DFT results

Q: What does GGA-PBEsol give for N substituting for O (site 1 of 3) in Mg5ZnO6 [R32] (1 in 24)?
A: The total spin magnetic moment of the cell is 1 μ_B and the largest atomic spin magnetic moment is 0.585 μ_B.

Q: What does r2SCAN meta-GGA give for neutral V(F) (site 6 of 6) in GaSnCsF6 [P1] (27-atom simulation cell)?
A: The total spin magnetic moment of the cell is 1 μ_B and the largest atomic spin magnetic moment is 0.290 μ_B.

Q: What does r2SCAN meta-GGA give for Ge(Sb) in LaBa2SbO6 [C2/m] (site fraction 1/4)?
A: The total spin magnetic moment of the cell is 1 μ_B and the largest atomic spin magnetic moment is 0.215 μ_B.

Task: estimate the SOGGA11 result for neutral V(O) (site 2 of 3) in Mn2CrSbO6 [P21/c] (40-atom simulation cell) (remark: not the ground state).
Answer: total spin magnetic moment of the cell 52 μ_B and largest atomic spin magnetic moment 4.525 μ_B

Task: estimate the N12 result for neutral Vac(V) (site 4 of 8) in CoIrV2Si2 [Pm] (48-atom simulation cell).
Answer: total spin magnetic moment of the cell 0.926 μ_B and largest atomic spin magnetic moment 0.311 μ_B

Q: What does mBEEF give for Cl substituting for O (site 2 of 3) in Cs2LiMnO4 [Cmc21] (1 in 16)?
A: The total spin magnetic moment of the cell is 9 μ_B and the largest atomic spin magnetic moment is 2.675 μ_B.

Q: What does revTPSS give for a neutral Te vacancy (site 1 of 2) in CsCrTe2 [R3m] (28-atom cell)?
A: The total spin magnetic moment of the cell is 23 μ_B and the largest atomic spin magnetic moment is 3.554 μ_B.

Q: What does WC give for N(O) in HoOH [F-43m] (25% N doping)?
A: The total spin magnetic moment of the cell is 17 μ_B and the largest atomic spin magnetic moment is 3.940 μ_B.

Task: estimate the sX-LDA result for a neutral K interstitial in RbKPb2I6 [R3] (30-atom cell) (remark: doubtful).
Answer: total spin magnetic moment of the cell 0.000 μ_B and largest atomic spin magnetic moment 0.000 μ_B

Task: estimate the r2SCAN+D3(BJ)-ATM result for Ir substituting for Cu in Cu2ZnSnSe4 [I-42m] (1 in 8) (remark: doubtful: the moment doesn't fit the electron count, so bands are partly filled on this k-mesh).
Answer: total spin magnetic moment of the cell 0.981 μ_B and largest atomic spin magnetic moment 0.481 μ_B

Q: What does r2SCAN meta-GGA give for neutral Li(i) in Zn7MgS4Se4 [P3m1] (48-atom simulation cell) (remark: doubtful)?
A: The total spin magnetic moment of the cell is 0.000 μ_B and the largest atomic spin magnetic moment is 0.000 μ_B.

Task: estimate the r2SCAN+rVV10 result for neutral V(Cd) (site 4 of 7) in ordered Cd0.875Hg0.125S [P3m1] (48-atom simulation cell) (remark: doubtful: the moment doesn't fit the electron count, so bands are partly filled on this k-mesh).
Answer: total spin magnetic moment of the cell 1.552 μ_B and largest atomic spin magnetic moment 0.265 μ_B